When the band of the O-H stretch of OH bonded to Ge (one mode per cell) at the reacting site after the step O-H* + SiMe3(NMe2) → O-SiMe3* + HNMe2 on Ge(100)-(2×1), with one OH and one H on each dimer, and every OH on the same side of the row (1.3 nm² cell) is calculated with rev-vdW-DF2 (remark: the product may have lower forms), the average length of the stretching bonds is 0.975 angstrom. We ran r2SCAN meta-GGA on an O atom (bonded to 2 In and 1 Ga; 3.40 Å from the defect) at an O vacancy (charge +2; the missing O was bonded to 2 In and 1 Zn; nearest metals Zn at 2.0 Å, In at 2.4 Å, In at 2.5 Å, In at 3.4 Å and In at 3.5 Å) in amorphous indium gallium zinc oxide with an atomic ratio of In:Ga:Zn = 5:1:3 (remark: not checked against measurements; a learned potential made the glass; without the cell's charged background, about 0.2 eV higher per unit of positive charge; with the core hole its sign may differ) and found that its O 1s binding energy shift without final-state effects, relative to the O average in the defect-free film is 0.16 eV and its change in the atom's initial-state O 1s binding energy on introducing the defect is -0.05 eV. We ran HISS on interstitial H in amorphous InGaZnO4 (168-atom sample no. 1, Fermi level at the conduction band minimum, against ½H2) (remark: a learned potential made the glass; the activation energy is too high, to judge by measurements; the highest saddle's energy is only estimated) and found that its formation plus migration energy for long-range diffusion, from the lowest-energy site, charge state +1 is 0.77 eV. We ran scalar-relativistic r²SCAN on an isolated pair of neutral Ca and Sn atoms (lowest electronic state found) and found that its excitation energy from the lowest to the next electron configuration found at 1.2 Å is 0.35 eV, its excitation energy from the lowest to the next electron configuration found at 1.3 Å is 0.80 eV, its excitation energy from the lowest to the next electron configuration found at 1.4 Å is 0.92 eV, its excitation energy from the lowest to the next electron configuration found at 1.5 Å is 0.87 eV, its excitation energy from the lowest to the next electron configuration found at 1.6 Å is 0.78 eV and its excitation energy from the lowest to the next electron configuration found at 1.8 Å is 0.45 eV. When the reaction Br* + H* → HBr (ligand's removal by adsorbed hydrogen; following HBr → Br* + H*) on uncovered W(110) surface (1.13 nm² slab cell) is calculated with r²SCAN+rVV10, the zero-point correction to ΔE_rxn, to the separated products is -0.04 eV. We ran r²SCAN+rVV10 on the reaction C6H5S* + H2O → PhSH + OH* at a full inhibitor layer of benzenethiol (bound by PhSH + NH2* → C6H5S* + NH3; 3.4 per nm²) on a-Si3N4 slab terminated by NH2 (4.3 nm⁻²) and NH (4.3 nm⁻²) (lateral cell area: 1.16 nm²) (remark: one patch of a glass that a learned potential made; the slab has a lower form) and found that its Bader charge of the reacting Si atom at the transition state is 3.10 e, its Bader charge of the reacting S atom at the transition state is -0.46 e, its Bader charge of the reacting O atom at the transition state is -1.34 e and its Bader charge of the reacting H atom at the transition state is 0.57 e. When the point defect O_i in Ag (space group Fm-3m) (P_O2 = 1 bar, solid solution only, compounds not considered) is calculated with RPBE on rescaled r²SCAN geometries (remark: the same calculation in r2SCAN missed its lab check on heats of solution), the log₁₀ solubility of O (O/host atomic ratio) at 100 °C is -11.2, the log₁₀ solubility of O (O/host atomic ratio) at 400 °C is -8.1 and the log₁₀ solubility of O (O/host atomic ratio) at 800 °C is -6.7. When the reaction MoO2Cl2 → MoO2Cl* + Cl* at a full inhibitor layer of thiophene (bound by thiophene → C4H3S* + ½ H2; 3.9 per nm²), less one molecule per cell, on bare TiN(100) slab (A = 1.78 nm², P = 10 Pa) is calculated with transition-state theory on rev-vdW-DF2//r²SCAN+rVV10 (remark: not checked against measurements; its electronic state is in doubt; the inhibitors move aside, over an unknown barrier; with estimated vibrations), the activation energy for reaction out of the adsorbed state from the Arrhenius equation at 400 °C is 0.83 eV, the log10 of the surface reaction rate constant relative to the adsorbed state, k in s⁻¹, T = 400 °C is 7.0, the log10 of the backward rate constant (s⁻¹) at 400 °C is 9.3 and the log10 of forward reaction events per site per second at 400 °C, disregarding the reverse reaction is 4.2. We ran ωB97X-D3(BJ) on gaseous GeH2(CF3) (name: dihydrido(trifluoromethyl)germanium) and found that its Ge(center)–H(ligand) distance is 1.536 angstrom, its internuclear separation R(Ge–C) is 2.012 angstrom, its minimum bond angle θ(C–Ge–H) is 107 deg, its θ_max(C–Ge–H) is 108 deg and its angle between two Ge–H bonds is 113 deg. When the reaction SiHCl(g) → SiHCl* (addition to dangling bonds; one Si atom bonds to the bare site) at a bare Si atom at a step's edge on otherwise hydrogen-terminated 4H-SiC(000-1) surface with steps one bilayer high (with an H-terminated Si neighbour, 2.62 nm² supercell) is calculated with r²SCAN+rVV10, the new Si-Si bond length in the product is 2.39 angstrom. When monoclinic (P21/c) HfO2 with Y on 6.25% of the cation sites, Ti on 3.12% of the cation sites and compensating vacancies on 1.56% of the O sites (stress-free, one quasi-random Hf29Y2TiO63 cell) is calculated with r2SCAN meta-GGA (remark: not checked against measurements), the tr(ε∞)/3 is 4.52. We ran r²SCAN+rVV10 on HfCl4 adsorbed on a full inhibitor layer of trimethoxy(propyl)silane (bound by Si(nPr)(OMe)3 → SiC5H13O2* + CH2O* + ½ H2; 2.0 per nm²), less one molecule per cell, on bare Mo(110) slab (lateral cell area: 1.54 nm²) (remark: it binds more strongly between the inhibitors) and found that its shortest distance from the molecule's Cl to the surface's Mo is 2.61 angstrom, its shortest distance from the molecule's Hf to the surface's Mo is 2.68 angstrom, its h(Hf) of the precursor above the uppermost heavy atom of the unperturbed layer is -2.9 angstrom and its Bader charge of the adsorbate is -0.87 e.